First-principles data

DFT-PBEsol predicts that an isolated sheet of NiBr2 (+1% uniaxial strain in its plane, at right angles to a shortest lattice vector) has a VBM depth below vacuum of 5.76 eV.

DFT-PBE predicts that a sheet of WCrO6 (+1% biaxial strain in its plane) (remark: doubtful) has a VBM depth below vacuum of 9.02 eV.

DFT-PBE predicts that a sheet of SnSSe (remark: doubtful) has a VBM depth below vacuum of 6.21 eV.

DFT-PBEsol predicts that an isolated sheet of ZrSn2S6 has a VBM depth below vacuum of 6.58 eV.

PBE0@PBE predicts that an isolated sheet of ZrSn3S8 (+1.5% uniaxial strain in its plane, at right angles to a shortest lattice vector) has a VBM depth below vacuum of 7.58 eV.

DFT-PBE gives an isolated sheet of Sb2SSeTe (remark: doubtful) a VBM depth below vacuum of 5.03 eV.

PBE+D4+SOC gives an isolated sheet of ordered Mg0.5Cd0.5Cl2 a VBM depth below vacuum of 7.86 eV.

DFT (LDA) gives an isolated sheet of InS (on the lattice of InSe) a VBM depth below vacuum of 6.33 eV.

SCAN gives an isolated sheet of ordered W0.5Mo0.5S2 (+0.75% uniaxial strain along a shortest lattice vector) a VBM depth below vacuum of 6.08 eV.

DFT-HSE06 predicts that a sheet of ZnCl2 has a VBM depth below vacuum of 8.74 eV.

DFT-PBE predicts that an isolated sheet of ordered Sn0.75Ge0.25S2 (+1% uniaxial strain along a shortest lattice vector) has a VBM depth below vacuum of 7.02 eV.

DFT-PBEsol predicts that an isolated sheet of SbAsSe2Te (remark: doubtful) has a VBM depth below vacuum of 4.83 eV.